Simulation summary

Compound; Space group; System; Functional; Remark; Result
rhombohedral ordered InP₀.₅Sb₀.₅; No. 160; -; MACE-MPA-0 (machine-learned potential); without LO-TO splitting; highest zone-center phonon frequency 277 cm-1
tetragonal BiSb₅Tl₆; No. 115; -1% uniaxial strain along [100]; DFT-PBE; -; "lattice constant c 20.59 Å; density 7.120 g/cm³; mean distance to the nearest neighbour 2.948 Å; shortest distance from Tl to its first shell of neighbours 2.939 Å; longest distance from Tl to its first shell of neighbours 3.010 Å; mean transverse strain 0.337 %"
cubic platinum monogermanide; No. 198; -; DFT-PBEsol; without LO-TO splitting; highest zone-center phonon frequency 197 cm-1
rhombohedral BrPZn₂; No. 160; +2.25% shear strain between [11-20] and [1-100]; vdW-DF-cx; -; "energy relative to the unstrained cell 1.016 meV/atom; shear stress 0.611 GPa"